Computed values

According to DD-PBE0 on HSE06 geometries, substitutional vanadium on the Si site in 3C-SiC (F-43m, No. 216) (3C polytype, charge 0, spin 1/2, about D2d symmetry, nucleus: Si with 4 C at 1.87 to 1.89 Å, 3.1 Å from the atom with the most spin, mean of 8 alike) (remark: the isotropic part lacks core polarization) has an isotropic ²⁹Si hyperfine parameter A$_{iso}$ of -26.2 MHz and an axial spin-dipolar term b of the ²⁹Si A-tensor (A∥ = a$_{iso}$ + 2b) of -1.56 MHz.
According to HSE06 hybrid DFT, the complex formed by substitutional Pt and substitutional S in c-Si (charge -1, spin 1/2, about Cs symmetry, nucleus: Si with 3 Si at 2.34 to 2.52 Å, 1 S at 2.66 Å and 1 Pt at 2.79 Å, 2.79 Å from the atom with the most spin) (remark: this charge is never the stable one; the isotropic part lacks core polarization) has an isotropic ²⁹Si hyperfine parameter A$_{iso}$ of 17.6 MHz and an axial spin-dipolar term b of the ²⁹Si A-tensor (A∥ = a$_{iso}$ + 2b) of 0.51 MHz.
According to PBEsol on HSE06 geometries, substitutional Cd on the Si site in beta-Si$_{3}$N$_{4}$ (charge 0, spin 1, about Cs symmetry, nucleus: Si with 4 N at 1.71 to 1.73 Å, 1.73 Å from the atom with the most spin, mean of 3 alike) (remark: the isotropic part lacks core polarization) has an isotropic ²⁹Si hyperfine parameter A$_{iso}$ of 8.39 MHz and an axial spin-dipolar term b of the ²⁹Si A-tensor (A∥ = a$_{iso}$ + 2b) of 0.14 MHz.